{"formula": "rhombohedral Bi2Se3", "sg": "R-3m", "case": "O at an interstitial site", "xc": "r2SCAN+rVV10", "Q_Bader(O), q = 0 [e]": -1.14, "Q_Bader(O), q = -2 [e]": -1.19}